Computed values

gas-phase reaction ZrF$_4$ + CH$_3$OH → Zr(CH$_3$O)F$_3$ + HF
functional: ωB97X-D3(BJ)
Δ‡S at 298 K and 1 bar (singlet PES, referenced to separated reactants): -147.7 J/(mol K)
vibrational zero-point component of Δ‡H on the singlet PES referenced to the separated reactants: -2.3 kJ/mol

bimolecular oxidative-addition reaction between Ru(CO)$_4$(g) and SiH$_2$Cl$_2$(g) producing Ru(SiH$_2$Cl)Cl(CO)$_4$(g)
functional: ωB97X-D3(BJ)
Δ‡S at 298 K and 1 bar (singlet PES, referenced to separated reactants): -180.3 J/(mol K)
vibrational zero-point component of Δ‡H on the singlet PES referenced to the separated reactants: 3.2 kJ/mol

the gas-phase oxidative addition IrCl3 + NH3 → IrH(NH2)Cl3
functional: ωB97X-D3(BJ)
activation entropy ΔS‡ at 298 K and 1 bar (triplet pathway, relative to isolated reactants): -158.9 J/(mol K)
ΔZPVE from separated reactants to the transition state on the triplet PES: -2.7 kJ/mol

bimolecular gas-phase exchange In(CH$_3$)$_3$ + BCl$_3$ → In(CH$_3$)$_2$Cl + BCl$_2$CH$_3$
functional: ωB97X-D3(BJ)
Δ‡S at 298 K and 1 bar (singlet PES, referenced to separated reactants): -182.3 J/(mol K)
vibrational zero-point component of Δ‡H on the singlet PES referenced to the separated reactants: 5.5 kJ/mol

gas-phase formation of BCl(CH3)2 and Al(CH3)Cl2 from B(CH3)3 and AlCl3 via ligand exchange
functional: ωB97X-D3(BJ)
Δ‡S at 298 K and 1 bar (singlet PES, referenced to separated reactants): -179.3 J/(mol K)
vibrational zero-point component of Δ‡H on the singlet PES referenced to the separated reactants: 5.3 kJ/mol

gas-phase oxidative addition of NH$_3$ to Rh(Me-amd)(CO)$_2$ to give RhH(Me-amd)(NH$_2$)(CO)$_2$, Me-amd: N,N'-dimethylacetamidinate
functional: ωB97X-D3(BJ)
Δ‡S at 298 K and 1 bar (singlet PES, referenced to separated reactants): -148.3 J/(mol K)
vibrational zero-point component of Δ‡H on the singlet PES referenced to the separated reactants: -5.6 kJ/mol

gas-phase reaction WCl$_6$ + HI → WCl$_5$I + HCl
functional: ωB97X-D3(BJ)
Δ‡S at 298 K and 1 bar (singlet PES, referenced to separated reactants): -123.9 J/(mol K)
vibrational zero-point component of Δ‡H on the singlet PES referenced to the separated reactants: 0.1 kJ/mol

bimolecular gas-phase O-transfer step from MoOF$_4$ + CO to MoF$_4$ + CO$_2$
functional: ωB97X-D3(BJ)
activation entropy ΔS‡ at 298 K and 1 bar (triplet pathway, relative to isolated reactants): -119.7 J/(mol K)
ΔZPVE from separated reactants to the transition state on the triplet PES: -0.1 kJ/mol

the gas-phase ligand exchange AlH(CH3)2 + SiH2Cl2 → AlH(CH3)Cl + SiH2ClCH3
functional: ωB97X-D3(BJ)
Δ‡S at 298 K and 1 bar (singlet PES, referenced to separated reactants): -191.4 J/(mol K)
vibrational zero-point component of Δ‡H on the singlet PES referenced to the separated reactants: 9.5 kJ/mol

gas-phase oxidative addition Mo(CH2CHCH2)Cp(CO) + NH3 → MoH(CH2CHCH2)(NH2)Cp(CO)
functional: ωB97X-D3(BJ)
Δ‡S at 298 K and 1 bar (singlet PES, referenced to separated reactants): -162.3 J/(mol K)
vibrational zero-point component of Δ‡H on the singlet PES referenced to the separated reactants: -0.7 kJ/mol

bimolecular gas-phase exchange Al(CH$_3$)$_2$Cl + Si$_2$H$_6$ → AlH(CH$_3$)$_2$ + SiH$_3$SiH$_2$Cl
functional: ωB97X-D3(BJ)
Δ‡S at 298 K and 1 bar (singlet PES, referenced to separated reactants): -165.9 J/(mol K)
vibrational zero-point component of Δ‡H on the singlet PES referenced to the separated reactants: 6.0 kJ/mol

the gas-phase reaction Hf(CH3O)3Cp + Si(NH2)4 → Hf(NHSi(NH2)3)(CH3O)3 + CpH, second reactant: a molecular model of an amino group; surface modeled: silicon nitride
functional: ωB97X-D3(BJ)
remark: another of the model's groups binds in the highest saddle, which may lie too low
Δ‡S at 298 K and 1 bar (singlet PES, referenced to separated reactants): -197.5 J/(mol K)
vibrational zero-point component of Δ‡H on the singlet PES referenced to the separated reactants: -8.8 kJ/mol

bimolecular gas-phase exchange SnCl$_4$ + BH$_3$ → SnHCl$_3$ + BH$_2$Cl
functional: ωB97X-D3(BJ)
Δ‡S at 298 K and 1 bar (singlet PES, referenced to separated reactants): -136.9 J/(mol K)
vibrational zero-point component of Δ‡H on the singlet PES referenced to the separated reactants: 12.9 kJ/mol

bimolecular oxidative-addition reaction between Ir(CH$_2$CHCH$_2$)(CO)$_3$(g) and HCl(g) producing IrH(CH$_2$CHCH$_2$)Cl(CO)$_3$(g)
functional: ωB97X-D3(BJ)
Δ‡S at 298 K and 1 bar (singlet PES, referenced to separated reactants): -128.2 J/(mol K)
vibrational zero-point component of Δ‡H on the singlet PES referenced to the separated reactants: -2.3 kJ/mol

abstraction reaction GaF$_3$ + CH$_3$ → GaF$_2$ + CH$_3$F in the gas phase
functional: ωB97X-D3(BJ)
doublet TS entropy relative to isolated reactants (T = 298 K, p = 1 bar): -106.5 J/(mol K)
zero-point vibrational energy contribution to the enthalpy of activation from separated reactants along the doublet path: 10.5 kJ/mol

reaction CpNi(C3H5)(g) + SiH$_2$Cl$_2$(g) → CpNiH(g) + SiHCl$_2$CH$_2$CHCH$_2$(g)
functional: ωB97X-D3(BJ)
Δ‡S at 298 K and 1 bar (singlet PES, referenced to separated reactants): -176.9 J/(mol K)
vibrational zero-point component of Δ‡H on the singlet PES referenced to the separated reactants: 0.8 kJ/mol